| Formula | Symmetry | System | Theory | Remark | Result |
|---|---|---|---|---|---|
| TiCu₇Al₅ | C2, No. 5 | - | r²SCAN | - | cell parameter a 9.700 Å; unit-cell parameter b 8.445 Å; unit-cell edge length c 4.864 Å |
| Zr₆CN₂ | P3̄1m, No. 162 | V_N⁰ center, 27-atom cell | GGA-PBEsol | - | electronic density of states near the Fermi level (within about 0.4 eV) 0.858 states/eV per atom |
| La8As5P | I-4 | Zr substituting for La (9-fold site), 1 in 16 | HSE | doubtful | substitution energy 1.27 eV |
| LaCuO₃ | Pbcm, No. 57 | - | vdW-DF3-opt2 | - | computed E_g 1.03 eV |
| CaHgO2 | R-3m | (11-20) surface, 7.1 Å film | GGA-PBEsol | - | VBM depth below vacuum 4.94 eV |
| Zn5S2SeTe2 | Cm | (010) surface, 6.0 Å film | GGA-PBEsol | - | VBM depth below vacuum 5.57 eV |
| (100) BaMnRuP₂ surface | I4̄m2, No. 119 | 3.9 Å film | GGA-PBEsol | - | specific surface energy 1.43 J m⁻² |
| Tl2HgSe2 | Pbam | - | GLLB-SC | - | hole eff. mass (directional harmonic avg.) 1.440 m0 |
| TiV₃In₂ | Amm2, No. 38 | - | GGA-PBEsol | - | compression modulus 137 GPa |
| Ba₂YB₂O₆Cl | P2₁/m, No. 11 | Sr_Y center, 1 in 4 | HSE | doubtful: it includes the strain energy of another functional's geometry | substitution energy 5.22 eV |
| (112̄0) V₄InC₂As surface | P6̄m2, No. 187 | 7.6 Å film | r2SCAN+SOC | doubtful: it includes the strain energy of another functional's geometry | specific surface energy 2.33 J m⁻² |
| Cr₄Fe | C2/m, No. 12 | - | MACE-MPA-0 (machine-learned potential) | - | VRH shear modulus G 114.5 GPa; Young's modulus E in the Hill approximation 289.2 GPa; Poisson's ratio (Hill) 0.263; v_L (polycrystal) 6.911 km s⁻¹; transverse elastic wave velocity in the polycrystal 3.921 km s⁻¹; Debye characteristic temperature from elastic data 570.7 K |